DFT results

Ag2GeS2Te (Cmc2_1)
functional: DFT-HSE06
longest S bond length in the first coordination shell: 2.578 Å

ordered Ga0.5Al0.5BP2 (Amm2), -3% (001) biaxial strain, out-of-plane dimension fixed
functional: DFT-HSE06
remark: without LO-TO splitting
highest Γ-point phonon frequency: 737 cm-1